Compound & Space group & Case & Method & Remark & Result \\
\hline
a-HfO2-coated a-In2O3 & - & O vacancy with 2 N in place of 2 O beside it (charge +5; spin moment 1 μB; 0.7 Å into the amorphous In2O3 from the interface; nearest its centre are Hf at 1.1 Å, O at 1.2 Å and N at 2.1 Å) in a stack & PBEsol on HSE06 geometries & atoms' shifts narrowly missed their lab check; one small model of the interface; includes a wider rearrangement of the stack; an unsure alignment; atoms move off their sites; the defect has rebonded away from its first site & initial-state O 1s binding-energy shift caused by the defect (one atom 3.9 Å from the defect's centre, the higher in value of 2 sorts there) 0.55 eV; initial-state O 1s binding-energy shift caused by the defect (one atom 4.0 Å from the defect's centre) 0.13 eV; initial-state O 1s binding-energy shift caused by the defect (one atom 4.5 Å from the defect's centre) 0.27 eV; initial-state In 3d binding-energy shift caused by the defect (one atom 4.7 Å from the defect's centre) -0.23 eV; initial-state O 1s binding-energy shift caused by the defect (one atom 4.8 Å from the defect's centre) 0.26 eV; initial-state O 1s binding-energy shift caused by the defect (one atom 5.0 Å from the defect's centre) -0.01 eV \\
dititanium nitride & P42/mnm, No. 136 & interstitial Ar atom (Ar(i)), Ar at its preferred site, with 6 Ti and 6 N in its coordination shell & r2SCAN meta-GGA & - & Bader charge of Ar -0.39 e; Bader volume of Ar 14.0 Å³ \\
bare (0001)-oriented β-Si3N4 surface & - & band of the rock of CH3 bonded to N (the 2nd highest in wavenumber of 3 such; 2 modes per cell) at the reacting site after the step SiMe3(NMe2) → SiMe3* + NMe2*, cell area 1.5 nm² & DFT (PBEsol) & not checked against measurements; the product may have lower forms & infrared intensity (per cell, field normal to the surface) 0.1 km/mol \\
dinickel silicide & Pnma, No. 62 & Be at the Ni position (Be(Ni)), most stable of the symmetry-inequivalent sites, chemical-potential limits from the pure elements or the onset of spontaneous vacancies, other compounds neglected & RPBE on r2SCAN geometries & not checked against measurements & solution energy (Ni-rich, Be from bulk Be) 0.81 eV; solution energy (Si-rich, Be from bulk Be) 0.04 eV \\
single-silanol-terminated (101) surface of α-cristobalite SiO2 with a hydroxyl density of 4.9 nm⁻² & - & etch step (*NH)SiF(CH3)2 + H2O(g) → *NH2 + SiF(CH3)2(OH)(g) (H2O breaking the last Si-N back bond), 1.63 nm² surface cell & HSE06-D3(BJ)//r2SCAN+rVV10 with a ωB97M-V cluster correction & not checked against measurements & adsorption energy before reaction (negative if bound) -0.52 eV; reaction energy (from the separated reactants to the separated products) 0.01 eV; reaction energy (from the separated reactants to the adsorbed products, before desorption) -0.64 eV; desorption energy of the gaseous product 0.65 eV \\
Si0.5Ge0.5(100)-(2×1), with one Cl on each dimer atom & - & surface Cl atom (bonded to Al of the adsorbate; 0.5 Å below the adsorbate-free surface's top heavy atom) beside reacted AlMe3 (split into C2H6AlCl (with Cl from the slab, on Cl) and CH3 (on Si)), coverage 0.82 per nm² & PBEsol ΔSCF on r2SCAN+rVV10 geometries & its lab check passed, but had no case like this; one random arrangement of the alloy; other products may be lower & core-level Cl 2p3/2 binding energy (from the vacuum level of the adsorbate-free surface, calibrated to one measured line) 203.91 eV \\
gas-phase ligand exchange between GeH3Cl and SiH4 to form GeH4 and SiH3Cl & - & - & CCSD(T)//ωB97X-D3(BJ) & not checked against measurements; its basis overbinds saddles with such heavy atoms, so the barrier is probably too low & activation enthalpy at 298 K (from separated reactants, singlet path) 190.9 kJ/mol \\
ruthenium metal & P63/mmc, No. 194 & substitutional-interstitial Cu-C pair (Cu on the Ru site), separated by 1.96 Å, 4 host atoms adjacent to both, 5 Ru around C, 96-site supercell & RPBE on rescaled r2SCAN geometries & not checked against measurements & binding energy (positive if they attract) 0.140 eV \\
the reaction WO2Cl2* → WO2Cl* + Cl* on Si-terminated tetragonal WSi2(112) precovered with 8.0 Cl per nm² & - & 1.24 nm² cell & r2SCAN+rVV10//rev-vdW-DF2 & the same calculation in rev-vdW-DF2 missed its lab check on clean surfaces' barriers; the layer has a lower arrangement that the search missed; the saddle has no imaginary mode on a rigid slab; the surface itself rearranges; the layer rearranges into a higher form than its reference, and a lower one may exist; may include a further rebuilding of the surface & energy of the transition state relative to the gas-phase reactant -0.97 eV; energy of the transition state less that on the clean surface, both relative to the gas 1.57 eV \\
monoclinic zirconium dioxide & P21/c, No. 14 & Ge-Al pair (Ge(Zr)–Al(Zr)), charge -3, atom: O with 1 Al at 1.90 Å, 1 Ge at 2.01 Å and 1 Zr at 2.09 Å, 1.9 Å from the defect & r2SCAN ΔSCF & such values missed their lab check & core-level O 1s binding-energy shift (relative to the same site in the perfect crystal) -0.75 eV; core-level O 1s binding-energy shift (relative to the mean over O's sites in the perfect crystal) -0.98 eV; initial-state part of the O 1s shift (relative to the same site in the perfect crystal) -0.74 eV; final-state (screening) part of the O 1s shift (relative to the same site in the perfect crystal) -0.01 eV \\
adsorbed Si3H8 splitting into adsorbed SiH3SiH2 and adsorbed SiH3 on the Si-terminated (111) facet of NiSi2, precovered with 5.2 CH2CHCH2 nm⁻² & - & surface cell area 1.15 nm² & rev-vdW-DF2 & not checked against measurements; the surface itself rearranges; the layer rearranges into a higher form than its reference, and a lower one may exist; the layer has a lower arrangement that the search missed; the search may have missed a lower arrangement of the layer & reaction energy (each species adsorbed separately) 0.30 eV \\
Ge on Hf's site near the interface of monoclinic HfO2(001) on amorphous SiO2 & - & 0.5 Å into the monoclinic HfO2 from interface 2, at a site bonded to 7 O & TASK & one site in one model; shallow levels aren't counted & stable charge with the Fermi level at the VBM of monoclinic HfO2 2 e; stable charge with the Fermi level at the CBM of monoclinic HfO2 -2 e \\
wurtzite GaN co-doped with Ca (8.33% of cation sites) and Nb (4.17% of cation sites) & - & zero pressure, one Ga42Ca4Nb2N48 SQS, single-domain state & r2SCAN+rVV10 & this method missed its lab check & piezoelectric constant d33 4.8 pm/V; piezoelectric constant d31 -2.2 pm/V; piezoelectric constant d15 -3.7 pm/V; piezoelectric constant d33,f of a clamped film (along c) 3.25 pm/V \\
6-atom Zn nanocluster on the CH3-capped Si(111) surface, one CH3 per top Si atom & - & non-reacted adsorption configuration & rev-vdW-DF2 & the same calculation in r2SCAN+rVV10 missed its lab check; may include a change of the surface itself; a larger cell may hold a lower, longer shape & energy of the heaped or upright form less the flat-lying form -0.20 eV \\
amorphous In-Ga-Zn-O (In:Ga:Zn = 2:3:1) & - & Ga atom (with a share of the trapped electrons; neighbours O at 1.90, 1.96 and 2.01 Å; nearest metal Ga at 2.62 Å; 1.43 Å from the defect) at an O vacancy with one H 2.9 Å away (charge -1; as H on metal; the missing O was bonded to 1 In and 2 Ga; the metals nearest to the vacant site are Ga at 1.4 Å, Ga at 1.6 Å, In at 2.2 Å, Ga at 2.8 Å and Ga at 3.5 Å) & r2SCAN ΔSCF & not checked against measurements; a learned potential made the glass; metals trap two of the electrons, and in HSE06 such forms are almost never as stable as charge +1; without the cell's charged background, about 0.2 eV higher per unit of positive charge & core-level Ga 2p binding-energy shift (relative to its element's mean in the defect-free film) -0.17 eV \\
pristine cobalt (0001) substrate & - & O atom (bonded to Mo, and to 3 Co of the surface) of intact adsorbed MoOCl4, surface concentration Γ = 1.19 nm⁻² & r2SCAN+rVV10 & at best metastable, as a reacted form is lower & bond length O-Mo 1.92 Å; shortest bond length O-Co (to the surface) 1.97 Å; longest bond length O-Co (to the surface) 2.06 Å; height above the adsorbate-free surface's top heavy atom 1.4 Å \\
product complex (PC) for the abstraction Ta(CH3O)5(g) + NH2(g) → Ta(CH3O)4(HCHO)(g) + NH3(g) & - & total electron spin 1/2 & ωB97M-V//ωB97X-D3(BJ) & not checked against measurements & enthalpy at 298 K relative to the separated reactants -130.7 kJ/mol \\
substitutional F at the O site in a-InGaZnO with In:Ga:Zn = 1:1:4 & - & at the oxygen position bound to zinc at 1.87, 1.92 and 1.93 Å and to indium at 2.24 Å before defect formation & HSE06 (relaxed in HSE06) & a learned potential made the glass; not checked against measurements; one site in one model & Fermi level, counted upwards from the conduction band minimum, at which the ion takes two electrons and parts into a neutral O vacancy and a distant ion (charge +1) 0.10 eV \\
loss of one I atom from adsorbed Al(CH3)I to the Cu(111) surface, leaving Al(CH3)* and I* & - & - & RPBE//rev-vdW-DF2 & this method puts whole depositions too far uphill; a bond is so stretched that an adsorbate may be little more than its pieces & reaction energy (each species adsorbed separately) -0.06 eV \\
a free-standing (001) film of 6 cation layers cut from polar orthorhombic (Pca21) HfO2 & - & polar axis c, 1×2 cell, with 2 × (OH⁻ added on the positive face and H⁺ added on the negative face), doped with 1 Ca for Hf and 1 O vacancy per 52 Å² cell, dopants in the outermost cation layer at the polarization's negative face & one-shot HSE06 on r2SCAN+rVV10 orbitals and geometries & not checked against measurements; sensitive to the arrangement of H; the k-mesh can miss a band edge & ionisation energy (polarization's negative face) 7.36 eV; electron affinity (polarization's positive face) 1.99 eV; electron affinity (polarization's negative face) 1.87 eV \\
free-standing wurtzite (P6_3mc) GaN(0001) slab with 7 cation layers & - & 2×2 lateral cell, 3 adsorbed OH⁻ on the positive polar face and 3 H⁺ on the negative one, 1 Al on Ga sites per 35 Å² in the first cation layer of the positive face & LDA on r2SCAN+rVV10 geometries & the same calculation in r2SCAN+rVV10 missed its lab check & segregation energy from the film's middle (negative if favorable) -0.573 eV per Al \\
In4AsP3 & P-43m, No. 215 & interstitial Fe atom (Fe(i)), alloy with an ordered atomic arrangement & HSE06 hybrid DFT & a lower state may be missing; this method missed its lab check on levels & emission width at 300 K (hole capture at charge +1) 0.25 eV \\
baddeleyite-type hafnia & - & Y-Lu pair (Y(Hf)–Lu(Hf)), lowest formation energy configuration for each q & DD-r2SCAN & the pair may not be bound; its two charges lie on unlike sites or axes; not checked against measurements & transition level above valence band (0/-2) 1.48 eV; pressure coefficient of the transition level's height above the valence band (0/-2) 7 meV/GPa; pressure coefficient of the transition level's depth below the conduction band (0/-2) 0 meV/GPa \\
MFM capacitor at 0 V (ferroelectric: tetragonal P4mm PbZr0.5Ti0.5O3 (001), both electrodes: Pd (001)) & - & 17 cation planes thick, ending in (Zr,Ti)O2, ordered alloy, fcc Pd strained to fit the film, abrupt single-domain model, planes counted from the interface that the polarization points away from & r2SCAN+rVV10 & not checked against measurements & mean cation Bader charge in cation plane 7 2.46 e; mean cation Bader charge in cation plane 8 1.40 e; mean cation Bader charge in cation plane 9 2.46 e; mean cation Bader charge in cation plane 10 1.40 e; mean cation Bader charge in cation plane 11 2.46 e; mean cation Bader charge in cation plane 12 1.40 e \\